{"compound": "reaction 5 TiCpCl3(g) + 27 SiHCl3(g) → Ti5Si3(s) + 24 SiCl4(g) + 5 CpH(g) + 11 H2(g)", "method": "optB88-vdW//rev-vdW-DF2", "remark": "this method missed its lab check, putting depositions too far uphill", "reaction energy (electronic) [eV]": 8.30, "ΔG at 200 °C with each gas at 1 bar [eV]": 5.63, "ΔG at 300 °C with each gas at 1 bar [eV]": 5.15, "ΔG at 400 °C with each gas at 1 bar [eV]": 4.69}
{"compound": "reaction Co(tmeda)Cl2(g) + CH3CH(CH3)OH(g) → Co(s) + tmeda(g) + CH3C(CH3)O(g) + 2 HCl(g)", "system": "tmeda: tetramethylethylenediamine", "method": "rev-vdW-DF2", "remark": "this method missed its lab check, putting depositions too far uphill", "reaction energy (electronic) [eV]": 1.33, "ΔG at 200 °C with each gas at 1 bar [eV]": -0.39, "ΔG at 300 °C with each gas at 1 bar [eV]": -0.68, "ΔG at 400 °C with each gas at 1 bar [eV]": -0.97}
{"compound": "the reaction Sc(acac)3(g) + 1/2 Si2H6(g) → ScSi(s) + 9/4 CH3C(O)CHCCH2(g) + 15/4 CO(g) + 21/4 H2(g)", "system": "acac: acetylacetonate", "method": "RPBE//rev-vdW-DF2", "remark": "this method missed its lab check, putting depositions too far uphill", "reaction energy (electronic) [eV]": 12.93, "ΔG at 200 °C with each gas at 1 bar [eV]": 4.74, "ΔG at 300 °C with each gas at 1 bar [eV]": 3.31, "ΔG at 400 °C with each gas at 1 bar [eV]": 1.87}
{"compound": "the reaction PtF6(g) + 3 SiH4(g) → Pt(s) + 3 SiF2(g) + 6 H2(g)", "method": "r²SCAN+rVV10//rev-vdW-DF2", "remark": "this method missed its lab check, putting depositions too far uphill", "reaction energy (electronic) [eV]": -11.35, "ΔG at 200 °C with each gas at 1 bar [eV]": -14.81, "ΔG at 300 °C with each gas at 1 bar [eV]": -15.47, "ΔG at 400 °C with each gas at 1 bar [eV]": -16.14}
{"compound": "reaction Cu(acac)2(g) + 1/2 (CH3)2NNH2(g) → Cu(s) + 4/3 Hacac(g) + 2/3 CH3CCH(g) + 2/3 CH2CO(g) + 1/2 CH2NH(g) + 1/2 HCN(g) + 2/3 H2O(g)", "system": "Hacac: acetylacetone (enol), acac: acetylacetonate", "method": "rev-vdW-DF2", "remark": "this method missed its lab check, putting depositions too far uphill", "reaction energy (electronic) [eV]": 2.11, "ΔG at 200 °C with each gas at 1 bar [eV]": -0.43, "ΔG at 300 °C with each gas at 1 bar [eV]": -0.89, "ΔG at 400 °C with each gas at 1 bar [eV]": -1.36}
{"compound": "the reaction Ni(dmap)2(g) + CH3CH(CH3)OH(g) → Ni(s) + CH3C(CH3)O(g) + 2 HCN(g) + 2 CO(g) + 6 CH4(g)", "system": "dmap: 1-dimethylamino-2-propoxide", "method": "RPBE//rev-vdW-DF2", "remark": "this method missed its lab check, putting depositions too far uphill", "reaction energy (electronic) [eV]": -0.15, "ΔG at 200 °C with each gas at 1 bar [eV]": -8.00, "ΔG at 300 °C with each gas at 1 bar [eV]": -9.45, "ΔG at 400 °C with each gas at 1 bar [eV]": -10.88}
{"compound": "reaction MoH2Cp2(g) + 2 SiH3CH3(g) → MoSi2(s) + 12/5 CpH(g) + 24/5 H2(g)", "method": "optB88-vdW//rev-vdW-DF2", "remark": "this method missed its lab check, putting depositions too far uphill", "reaction energy (electronic) [eV]": 0.70, "ΔG at 200 °C with each gas at 1 bar [eV]": -1.96, "ΔG at 300 °C with each gas at 1 bar [eV]": -2.44, "ΔG at 400 °C with each gas at 1 bar [eV]": -2.93}
{"compound": "reaction 2 Ni(EtCp)2(g) + 3 Al(CH3)3(g) + 5/2 H2(g) → Ni2Al3(s) + 4 cyclo[C(CHCH3)CHCHCHCH](g) + 9 CH4(g)", "method": "RPBE//rev-vdW-DF2", "remark": "this method missed its lab check, putting depositions too far uphill", "reaction energy (electronic) [eV]": -7.18, "ΔG at 200 °C with each gas at 1 bar [eV]": -9.73, "ΔG at 300 °C with each gas at 1 bar [eV]": -10.30, "ΔG at 400 °C with each gas at 1 bar [eV]": -10.84}
{"compound": "HfCl4(g) + 3 SiH3CH3(g) → HfSi(s) + 2 SiCl2(g) + 3 H2(g) + 3 CH4(g)", "method": "optB88-vdW//rev-vdW-DF2", "remark": "this method missed its lab check, putting depositions too far uphill", "reaction energy (electronic) [eV]": 2.96, "ΔG at 200 °C with each gas at 1 bar [eV]": 0.74, "ΔG at 300 °C with each gas at 1 bar [eV]": 0.29, "ΔG at 400 °C with each gas at 1 bar [eV]": -0.16}
{"compound": "reaction Ru(PhEt)(chd)(g) + 7 N2H4(g) → Ru(s) + 14 HCN(g) + 16 H2(g)", "system": "PhEt: ethylbenzene, chd: 1,3-cyclohexadiene", "method": "r²SCAN+rVV10//rev-vdW-DF2", "remark": "this method missed its lab check, putting depositions too far uphill", "reaction energy (electronic) [eV]": 19.18, "ΔG at 200 °C with each gas at 1 bar [eV]": -0.18, "ΔG at 300 °C with each gas at 1 bar [eV]": -3.29, "ΔG at 400 °C with each gas at 1 bar [eV]": -6.45}
{"compound": "the reaction WBr5(g) + 5 Zn(C2H5)2(g) → W(s) + 5 Zn(C2H5)Br(g) + 5 C2H4(g) + 5/2 H2(g)", "method": "rev-vdW-DF2", "remark": "this method missed its lab check, putting depositions too far uphill", "reaction energy (electronic) [eV]": -0.43, "ΔG at 200 °C with each gas at 1 bar [eV]": -5.38, "ΔG at 300 °C with each gas at 1 bar [eV]": -6.26, "ΔG at 400 °C with each gas at 1 bar [eV]": -7.13}
{"compound": "reaction Co(iPr-amd)2(g) + 2/3 Si3H8(g) → CoSi2(s) + 2 CH3CH(CH3)NCCH2(g) + 2 CH3CN(g) + C2H4(g) + 17/3 H2(g)", "system": "iPr-amd: N,N'-diisopropylacetamidinate", "method": "r²SCAN+rVV10//rev-vdW-DF2", "remark": "this method missed its lab check, putting depositions too far uphill", "reaction energy (electronic) [eV]": 5.75, "ΔG at 200 °C with each gas at 1 bar [eV]": -1.57, "ΔG at 300 °C with each gas at 1 bar [eV]": -2.85, "ΔG at 400 °C with each gas at 1 bar [eV]": -4.14}
{"compound": "the reaction Ni(iPr-amd)2(g) + SiH4(g) → NiSi(s) + 2 CH3CH(CH3)NCHCH3(g) + 4/3 CH3CCH(g) + 2 HCN(g) + 13/3 H2(g)", "system": "iPr-amd: N,N'-diisopropylacetamidinate", "method": "RPBE//rev-vdW-DF2", "remark": "this method missed its lab check, putting depositions too far uphill", "reaction energy (electronic) [eV]": 4.02, "ΔG at 200 °C with each gas at 1 bar [eV]": -2.55, "ΔG at 300 °C with each gas at 1 bar [eV]": -3.71, "ΔG at 400 °C with each gas at 1 bar [eV]": -4.88}
{"compound": "reaction Co(acac)3(g) + 3/2 SiH3Cl(g) → CoSi(s) + 21/8 CH3CHCHC(CH3)O(g) + 1/2 SiHCl3(g) + 3/2 CO2(g) + 3/8 CO(g) + 2 H2(g)", "system": "acac: acetylacetonate", "method": "optB88-vdW//rev-vdW-DF2", "remark": "this method missed its lab check, putting depositions too far uphill", "reaction energy (electronic) [eV]": 1.19, "ΔG at 200 °C with each gas at 1 bar [eV]": -2.47, "ΔG at 300 °C with each gas at 1 bar [eV]": -3.16, "ΔG at 400 °C with each gas at 1 bar [eV]": -3.86}
{"compound": "reaction 72/5 CuAl(s) + [Al(N(CH3)2)3]2(g) → 8/5 Cu9Al4(s) + Al4C3(s) + 6 AlN(s) + 9 CH4(g)", "method": "r²SCAN+rVV10//rev-vdW-DF2", "remark": "this method missed its lab check, putting depositions too far uphill", "reaction energy (electronic) [eV]": -19.57, "ΔG at 200 °C with each gas at 1 bar [eV]": -24.96, "ΔG at 300 °C with each gas at 1 bar [eV]": -25.89, "ΔG at 400 °C with each gas at 1 bar [eV]": -26.82}
{"compound": "the reaction 106/5 CuAl(s) + Cu(acac)2(g) → 37/15 Cu9Al4(s) + 4/3 Al2O3(s) + 13/6 Al4C3(s) + 7/2 CH4(g)", "system": "acac: acetylacetonate", "method": "RPBE//rev-vdW-DF2", "remark": "this method missed its lab check, putting depositions too far uphill", "reaction energy (electronic) [eV]": -13.02, "ΔG at 200 °C with each gas at 1 bar [eV]": -14.05, "ΔG at 300 °C with each gas at 1 bar [eV]": -14.16, "ΔG at 400 °C with each gas at 1 bar [eV]": -14.30}
{"compound": "reaction Ir(hfac)(CO)2(g) + 25/2 H2(g) → Ir(s) + 2 CO2(g) + 5 CH4(g) + 6 HF(g)", "system": "hfac: hexafluoroacetylacetonate", "method": "optB88-vdW//rev-vdW-DF2", "remark": "this method missed its lab check, putting depositions too far uphill", "reaction energy (electronic) [eV]": -9.86, "ΔG at 200 °C with each gas at 1 bar [eV]": -8.77, "ΔG at 300 °C with each gas at 1 bar [eV]": -8.90, "ΔG at 400 °C with each gas at 1 bar [eV]": -9.00}